[r²SCAN+rVV10] cubic ReSeS [#216], ISPIN = 1: volume = 18.7 Å3/atom
[r²SCAN, for the best-conducting or the mean polarisation] C14 CaAl2 [P63/mmc]: energy of the first plasmon for the polarisation of highest conductivity or averaged over polarisations = 13.19 eV
[evGW0] triclinic Ba2AgF7 [#2]: computed band-gap energy = 4.42 eV
[r²SCAN, from the optical spectrum] Y2SnSe [R-3m]: plasma frequency of the conduction electrons = 2.58 eV
[r²SCAN+U] TlNiO3 [R3]: E_f = -0.87 eV atom⁻¹
[r²SCAN+rVV10] RbCaBi [P4/nmm]: E_f = -0.88 eV atom⁻¹
[HSE06 hybrid DFT] CuAu-ordered CuAlSe2 [P-4m2]: computed smallest direct band-gap energy Eg,dir = 1.90 eV, D_calc = 4.72 g/cc, signed distance to the hull of all other phases (positive above) = 15 meV atom⁻¹; vs expt.: CuAlSe2 (I-42d): band gap = 2.6 eV; CuAlSe2 (chalcopyrite, I-42d): density = 4.7 g/cm³
[r²SCAN+rVV10] orthorhombic NaCuS [#62]: net spin moment = 0.00 Bohr magnetons per atom
[r2SCAN meta-GGA] NaHoTi2O6 [P21/m] (remark: 4f levels left out): computed band-gap energy = 2.76 eV
[HSE06 hybrid DFT] orthorhombic Sb2O3 [#56]: electronic part of the relative permittivity (εel) = 4.26, lowest Γ-point optical vibrational wavenumber = 18 1/cm, highest zone-centre phonon wavenumber with the longitudinal-optical (LO) correction = 745 1/cm
[HSE06 hybrid DFT] rhombohedral PtO2 [#166]: computed smallest direct band-gap energy Eg,dir = 3.62 eV
[r²SCAN+rVV10] Cu2ZrBr6 [R-3]: E_f = -1.01 eV atom⁻¹